Simulation summary

the gas-phase dissociative electron attachment e⁻ + SiOFBr → SiOBr + F⁻ by ωB97M-V//ωB97X-D3(BJ) (remark: not checked against measurements) → reaction threshold energy from thermochemistry at 0 K 2.71 eV
α-cristobalite SiO2(101) with 4.9 single silanols per nm², reaction O-H* + HfCl4 → O-HfCl3* + HCl, 1.63 nm² cell, gas at 10 Pa by transition-state theory on r2SCAN+rVV10 (remark: this method missed its lab check on sticking probabilities; a higher saddle may lie on the way) → log10 of the site-normalised net rate (s⁻¹) at 150 °C, parallel reactions not considered 4.2, log10 of the site-normalised net rate (s⁻¹) at 250 °C, parallel reactions not considered 4.1, log10 of the site-normalised net rate (s⁻¹) at 350 °C, parallel reactions not considered 4.1, log10 of the site-normalised net rate (s⁻¹) at 450 °C, parallel reactions not considered 4.0
alpha-Al₂O₃ (R3̄c), gold substitutional on aluminum (AuAl), charge +2, no free-carrier scattering, 1e20 defects/cm³, averaged over directions by HSE06 (partly with r2SCAN force constants) + T-matrix and Boltzmann transport (remark: the same calculation in r2SCAN missed its lab check on dopants that give free carriers; the defect's scattering is probably a little low; may not be converged in the phonon mesh) → lattice contribution to the thermal conductivity at 200 K 35.4 W/mK, lattice contribution to the thermal conductivity at 400 K 18.5 W/mK, lattice contribution to the thermal conductivity at 600 K 13.1 W/mK
cubic perovskite BaNbO₃, r2SCAN structure by r2SCAN meta-GGA → ρ₀ × λ, isotropic constant electron mean free path 15.3 ×10⁻¹⁶ Ω m²
bare β-Si3N4(0001), Ru atom (bonded to H and 9 C, and to Si of the surface) of intact adsorbed RuCp2, coverage 0.67 per nm² by HSE06 ΔSCF on r2SCAN+rVV10 geometries (remark: not checked against measurements; the surface is metastable, as it has a lower form; partly dissociated, with a bond stretched by over 18%; less sure, as electrons probably drifted into a level that the hole pulls down; less sure for a transition metal in a compound) → core-level Ru 3d5/2 binding-energy shift (relative to Ru bonded to 10 C in gaseous RuCp2) 1.76 eV
amorphous HfO₂ with 6.7×10¹⁴ OH/cm², H2O adsorbed on a full inhibitor layer of pyrrole (bound by pyrrole + OH* → C4H4N* + H2O; 3.3 per nm²), 1.19 nm² cell by transition-state theory on rev-vdW-DF2//r2SCAN+rVV10 (remark: r2SCAN+rVV10 missed its lab check on layers' densities and losses; one patch of a glass that a learned potential made) → Arrhenius parameter E_a of molecular desorption at 250 °C 0.82 eV, log10 of the first-order rate constant for molecular desorption in s⁻¹ at 150 °C 6.6, log10 of the first-order rate constant for molecular desorption in s⁻¹ at 250 °C 8.5, log10 of the first-order rate constant for molecular desorption in s⁻¹ at 350 °C 9.8, log10 of the first-order rate constant for molecular desorption in s⁻¹ at 450 °C 10.6
the first intermediate in the aqueous cleavage of the Si-O bond of Si(OSiH3)2(OH)-OSiH3 (a cluster model of SiO2) by NH2OH (by its O), 3 further explicit waters, etchant at 1 mol/L, associative path; at this point: adduct by B3LYP-D4/C-PCM → r(Si–O_leaving) 1.673 Å
clean W(110) surface versus an a-HfO₂ surface with 6.7 OH groups per nm², initial uptake of tetrakis(dimethylamido)hafnium after the inhibitor hexamethyldisilazane (100 Pa; a full layer wherever it stays), precursor at 10 Pa by transition-state theory on rev-vdW-DF2//r2SCAN+rVV10 (no better than guessing on published processes) (remark: this method missed its lab check on sticking probabilities; first steps on ideal surfaces, not a film's selectivity; one patch of a glass that a learned potential made; this approach missed its lab check on selectivity) → log10[uptake rate on W(110) / uptake rate on HfO₂] at 150 °C -13.2, log10[uptake rate on W(110) / uptake rate on HfO₂] at 250 °C -12.8, log10[uptake rate on W(110) / uptake rate on HfO₂] at 350 °C -12.2
gas-phase ion-pair formation e⁻ + Si(O)Me → SiMe⁺ + O⁻ + e⁻ by ωB97M-V//ωB97X-D3(BJ) (remark: not checked against measurements) → reaction threshold energy from thermochemistry at 0 K 11.40 eV
the reaction SiH2OH* → SiHOH* + H* on Si-terminated tetragonal MoSi2(112) by optB88-vdW//rev-vdW-DF2 (remark: not checked against measurements) → reaction energy at infinite separation of the adsorbed species -0.27 eV
isolated Li⁰–In⁰ atom pair, lowest electronic state found, relative to the separate atoms by scalar-relativistic PBE0 (remark: not checked against measurements) → interatomic potential at 0.1 Å 9840.3 eV, interatomic potential at 0.125 Å 6782.8 eV, interatomic potential at 0.15 Å 4934.2 eV, interatomic potential at 0.2 Å 2930.6 eV, interatomic potential at 0.25 Å 1890.2 eV, interatomic potential at 0.3 Å 1259.4 eV
Ru-decorated Σ3(112)/[11̄0] STGB in fcc-Cu, substituting for Cu, 6.39 solute atoms per nm² by PBEsol + Landauer transport (remark: the same calculation in r2SCAN missed its lab check on pure metals' clean boundaries; may not be converged) → increase in resistance-area product over the clean boundary 0.375 fΩ m², RA 0.479 fΩ m², average probability of electron reflection 35.1 %, Landauer conductance per unit cross-sectional area 0.7329 ×10¹⁵ S/m²
non-crystalline In–Ga–Zn oxide with [In]:[Ga]:[Zn] = 2:2:1, Ga atom (bonded to 5 O; 3.87 Å from the defect) at interstitial H (charge -1; as H on metal; nearest metals Zn at 1.6 Å, In at 1.9 Å, In at 3.0 Å, Zn at 3.3 Å and Zn at 3.3 Å) by r2SCAN meta-GGA (remark: such values missed their lab check; a learned potential made the glass; usually not the lowest form at this charge; includes a lasting rearrangement of the glass) → C_Q (e²qQ/h) of ⁷¹Ga 27.2 MHz, quadrupole asymmetry parameter η 0.29
bare (100)-oriented germanium surface with asymmetric dimers in a primitive (2×2) pattern, reacted Mo(CO)6 (split into C5MoO5 (on Ge) and CO (on Ge)), coverage 0.78 per nm² by r2SCAN on r2SCAN+rVV10 geometries (remark: other products may be lower) → adsorbate-induced vacuum level shift relative to the adsorbate-free surface 0.18 eV
Cl at the Σ3 CSL twist boundary on the (110) plane of bcc Mo, substituting for Mo, 1.19 solute atoms per nm² by r2SCAN + Landauer transport (remark: this method missed its lab check on pure metals' clean boundaries; may not be converged) → increase in resistance-area product over the clean boundary 0.215 fΩ m², RA 0.975 fΩ m², average probability of electron reflection 53.0 %, Landauer conductance per unit cross-sectional area 0.5435 ×10¹⁵ S/m²
clean RuAl(110) surface, O atom (bonded to H and C, and to Al of the surface; donating an H bond to O) of intact adsorbed acetylacetone (enol), coverage 1.00 per nm² by RPBE ΔSCF on r2SCAN+rVV10 geometries (remark: not checked against measurements) → core-level O 1s binding-energy shift (relative to O bonded to H and C in gaseous Hacac, after adding the adsorbate-free surface's work function) -1.47 eV
zinc-blende GaAs (F4̄3m), boron substitutional on arsenic (BAs), charge -2, no free-carrier scattering, 1e20 defects/cm³ by r2SCAN + T-matrix and Boltzmann transport (remark: this method missed its lab check on dopants that give free carriers; the defect's scattering is probably a little low) → average inverse relaxation time for phonon-defect scattering at 0.5 THz (force-constant change ΔK only) 0.0040 ns⁻¹, average inverse relaxation time for phonon-defect scattering at 1 THz (force-constant change ΔK only) 0.091 ns⁻¹, average inverse relaxation time for phonon-defect scattering at 1.5 THz (force-constant change ΔK only) 0.79 ns⁻¹, average inverse relaxation time for phonon-defect scattering at 2 THz (force-constant change ΔK only) 7.5 ns⁻¹, average inverse relaxation time for phonon-defect scattering at 3 THz (force-constant change ΔK only) 38 ns⁻¹, average inverse relaxation time for phonon-defect scattering at 4 THz (force-constant change ΔK only) 2.8 ns⁻¹
clean W(110) surface, Cl atom (in Cl2HSi; bonded to Si) of reacted SiHCl3 (split into Cl2HSi (on W) and Cl (on W)), coverage 0.88 per nm² by PBEsol ΔSCF on r2SCAN+rVV10 geometries (remark: its lab check passed, but had no case like this; other products may be lower) → binding energy of the Cl 2p3/2 photoemission line (zero at the Fermi level, calibrated using one measured line) 199.01 eV
CH(a) → C(a) + H(a) over the Co/Si-terminated CoSi₂(110) facet by rev-vdW-DF2 → length of the breaking C-H bond in the transition state 1.75 Å, magnitude of the TS imaginary frequency with the slab atoms held fixed 878 cm^-1, Q_ads^TS (Bader, net) -1.86 e, zero-point vibrational energy correction to the forward reaction barrier -0.15 eV
non-crystalline In–Ga–Zn oxide with [In]:[Ga]:[Zn] = 1:3:2, Ga atom (bonded to 4 O; 3.05 Å from the defect) at an O vacancy (charge 0; the missing O was bonded to 1 Ga and 3 Zn; nearest metals Zn at 1.4 Å, Ga at 1.6 Å, Zn at 2.0 Å, Zn at 2.0 Å and Ga at 3.1 Å) by HSE06 on r2SCAN geometries (remark: such values missed their lab check; a learned potential made the glass) → C_Q (e²qQ/h) of ⁷¹Ga 14.7 MHz
amorphous oxide of In and Ga in the atomic ratio 1:5, O atom (neighbours Ga at 1.87 Å (which has 4 O), Ga at 1.89 Å (4 O), In at 2.11 Å (5 O); 2.23 Å from the defect) at an O vacancy (charge 0; the missing O was bonded to 3 Ga; nearest metals Ga at 1.5 Å, Ga at 1.6 Å, Ga at 2.3 Å, In at 3.1 Å and Ga at 3.4 Å) by r2SCAN meta-GGA (remark: not checked against measurements; a learned potential made the glass; with the core hole its sign may differ) → O 1s BE shift (initial state only) vs. mean O BE of the defect-free film 0.66 eV, initial-state O 1s core-level binding energy shift relative to the same atom in the defect-free structure 0.64 eV
AlSb (F4̄3m), hydrogen in an interstitial position (Hᵢ), charge -1, no free-carrier scattering, 1e20 defects/cm³ by PBEsol (partly with r2SCAN force constants) + T-matrix and Boltzmann transport (remark: the same calculation in r2SCAN missed its lab check on dopants that give free carriers; the defect's scattering is probably a little low) → lattice thermal conductivity at room temperature with a boundary scattering length of 20 nm 3.64 W/mK, lattice thermal conductivity at room temperature with a boundary scattering length of 100 nm 7.16 W/mK, lattice thermal conductivity at room temperature with a boundary scattering length of 1000 nm 13.7 W/mK
elementary step CpH* → (Cp)* + H* over Ir(211) by r2SCAN+rVV10//rev-vdW-DF2 (remark: not checked against measurements) → reaction energy at infinite separation of the adsorbed species -0.38 eV
N dangling bond bonded to two Si and one Ga, close to the interface of Si₃N₄ on polar Al₀.₂₅Ga₀.₇₅N faces, 1.4 Å into the amorphous Si3N4 from interface 1, the metal face, (0001), of Al0.25Ga0.75N against Si3N4 by HISS (remark: one site in one model; shallow levels aren't counted) → stable defect charge at E_F − E_V = 0, with E_V that of Al₀.₂₅Ga₀.₇₅N 0.00 e, stable charge state for the Fermi level at the Al₀.₂₅Ga₀.₇₅N conduction band minimum -1 e
XeF₂/m-ZrO₂(1̄11) adsorption system, fluorinated surface with 18.0 fluorine atoms/nm², coverage 0.75 per nm², intact by r2SCAN+rVV10 (remark: not checked against measurements; the surface is metastable, as it has a lower form; a bond of the surface opens) → adsorption energy (negative if bound) -0.94 eV
clean Rh(111) surface, Cl atom (bonded to Mo, and to Rh of the surface) of intact adsorbed MoO2Cl2, coverage 1.01 per nm² by RPBE ΔSCF on r2SCAN+rVV10 geometries (remark: its lab check passed, but had no case like this; at best metastable, as a reacted form is lower) → binding energy of the Cl 2p3/2 photoemission line (zero at the Fermi level, calibrated using one measured line) 198.61 eV
the gas-phase dissociation ZrCl3(OPh)⁻ → ZrCl2(OPh)⁻ + Cl by ωB97M-V//ωB97X-D3(BJ) (remark: not checked against measurements) → fragmentation energy at 0 K 5.10 eV
C-alloyed polar Pca2₁ ZrO₂ with C on 3.12% of cation sites, stress-free, one quasi-random Zr31CO64 cell by DFT (PBEsol) (remark: not checked against measurements) → a-axis length 5.255 Å, b-axis lattice parameter 5.057 Å, cell parameter c 5.073 Å
W native oxide, modeled as a-WO₃ with 4.1 OH/nm², tricarbonyl(trimethylenemethane)ruthenium adsorbed on a full inhibitor layer of acetic acid (bound by AcOH + OH* → C2H3O2* + H2O; 3.4 per nm²), 1.46 nm² cell, gas at 10 Pa by transition-state theory on r2SCAN+rVV10 (remark: not checked against measurements; one patch of a glass that a learned potential made; with estimated vibrations) → log10 θ_eq of the intact molecule at 250 °C, neglecting reactions -8.0
wurtzite-structure Ga₀.₇₅Sc₀.₂₅N with 8.33% of its cation sites occupied by Gd, stress-free, one quasi-random Ga32Sc12Gd4N48 cell by HSE06 hybrid DFT (remark: not checked against measurements) → low-frequency dielectric constant for E ⊥ c, clamped cell 10.63, static relative permittivity ε_r along c at constant strain 13.54
Hf₀.₅Zr₀.₅O₂:Lu (Pca2₁, 6.25% cation-site substitution, 1.56% of O sites vacant for charge balance), (001) film at +2% biaxial strain, one quasi-random Hf15Zr15Lu2O63 cell, single domain, axis 1 the long one and 3 along the polarization as counted from fluorite by r2SCAN meta-GGA (remark: not checked against measurements) → piezoelectric strain coefficient d33,f of a clamped thin film, normal to the film plane -5.31 pm/V
gas-phase reaction COF2 → CF2 + O by ωB97M-V//PBE0-D3(BJ) (remark: not checked against measurements) → bond dissociation enthalpy at 298 K 656.6 kJ mol⁻¹, Δ_rG (298 K, 1 bar) 614 kJ mol⁻¹, Δ_rG (500 K, 1 bar) 584 kJ mol⁻¹, Δ_rG (700 K, 1 bar) 555 kJ mol⁻¹